compound  symmetry  method  enthalpy of formation [eV atom⁻¹]
Cu3SiTe4  I-42m  DFT-r2SCAN  -0.14
ErPtCu4  R3m  DFT-r2SCAN  -0.44
Sm3Au3Sb4  I-43d  r2SCANh  -1.05
orthorhombic NiGe  Pnma  DFT-r2SCAN  -0.27
TlSrCl3  Pnma  r2SCAN+rVV10  -2.20
stibnite-type BiSbSe3  -  r2SCAN+D4  -0.36
Zn2GaO2N  Cmc2_1  B3LYP  -1.26
Ca3Ta2O8  I4_1/a  DFT-r2SCAN  -3.31